- In on Ti's site in amorphous TiN, mean over sites: RPBE on r²SCAN geometries (remark: not checked against measurements; a learned potential made the glass; some hops end in hardly any well; sites were chosen for an easy hop of the host's atom) hopping barrier to a neighbouring vacant Ti site 0.41 eV, activation energy offset from titanium self-diffusion by vacancy hopping (migration energy difference minus vacancy binding energy) -0.94 eV
- Mo on Ti's site in amorphous Ti47N33O20, mean over sites: PBEsol on r²SCAN geometries (remark: not checked against measurements; a learned potential made the glass; the electronic state varies in some hops; sites were chosen for an easy hop of the host's atom) hopping barrier to a neighbouring vacant Ti site 1.67 eV, activation energy offset from titanium self-diffusion by vacancy hopping (migration energy difference minus vacancy binding energy) 0.76 eV
- Be_Ti substitutional defect in amorphous Ti42C17N41, mean over sites: r2SCAN (remark: not checked against measurements; a learned potential made the glass; sites were chosen for an easy hop of the host's atom) hopping barrier to a neighbouring vacant Ti site 0.80 eV